Crystal	Symmetry	Theory	Average volume per atom [Å³/atom]
rhombohedral LuGaO$_3$	R$\bar{3}$c	r²SCAN+D3(BJ)-ATM	11